{"compound": "hydroxylated monoclinic HfO₂(-111) surface (2.3 terminal OH/nm², 2.3 bridging OH/nm²)", "system": "O atom (bonded to C and Hf, and to Hf of the surface; one of 2 alike) of intact adsorbed Hf(OtBu)4, at a coverage of 0.57/nm²", "method": "HSE06 ΔSCF on r²SCAN+rVV10 geometries", "remark": "its lab check passed, but had no case like this", "core-level O 1s binding energy (from the vacuum level of the adsorbate-free surface, calibrated to one measured line) [eV]": 536.02, "core-level O 1s binding-energy shift (relative to the substrate's own line) [eV]": 0.82}